BaGd2CoO5 (Immm) was studied in r2SCAN+U, where its E_form equals -3.1 eV/atom. Within r2SCAN+rVV10, HfSe2S3 (Cmcm) is found to have an E_form of -0.8 eV/atom. Within DFT-r2SCAN, LuSr2Si6 (I4_1/amd) is found to have an E_form of -0.4 eV/atom. Within r2SCAN+rVV10, BeMnGe (P6_3/mmc) is found to have an E_form of 0.0 eV/atom. Within HSE06+D3, ordered PdI0.5Br1.5 (Cc) is found to have an E_form of -0.4 eV/atom. Bi2IrLu4 (I4/mcm) was studied in DFT-r2SCAN, where its E_form equals -0.9 eV/atom. Within DFT-HSE06, CsBrF4 (P4/mmm) is found to have an E_form of -1.6 eV/atom. Within DFT-r2SCAN, AuFe3N (Pm-3m) is found to have an E_form of -0.1 eV/atom. Within DFT-r2SCAN, KAgO (Cmc21) is found to have an E_form of -0.8 eV/atom. Ca13Ni2Zn3 (Immm) was studied in DFT-r2SCAN, where its E_form equals -0.1 eV/atom. ScRbO2 (I-42d) was studied in DFT-HSE06, where its E_form equals -2.8 eV/atom. ZrCa2Te4 (Cmmm) was studied in DFT-r2SCAN, where its E_form equals -1.5 eV/atom. Nb3NaSe6 (P-62m) was studied in r2SCAN+rVV10, where its E_form equals -1.1 eV/atom. AuCs (P6_3/mmc) was studied in DFT-r2SCAN, where its E_form equals -0.3 eV/atom. zinc-blende InP (F-43m) was studied in r2SCAN+rVV10, where its E_form equals -0.4 eV/atom. In the lab, it shows a formation enthalpy of -88.7 kJ/mol, or -0.46 eV/atom (298 K). Mo3Se2I2 (P1) (no spin) was studied in DFT-r2SCAN, where its E_form equals -0.5 eV/atom.